Simulation summary

HSE06 on r²SCAN geometries predicts that a Ga atom (bonded to 4 O; 2.80 Å from the defect) at interstitial H (charge +1; as a hydroxyl; nearest metals Ga at 2.4 Å, In at 2.6 Å, Ga at 2.8 Å, Ga at 2.9 Å and Zn at 3.0 Å) in am-InGaZnO4 (remark: such values missed their lab check; a learned potential made the glass; includes a lasting rearrangement of the glass) has a ⁷¹Ga quadrupole coupling C_Q (eQV_zz/h) of 23.1 MHz.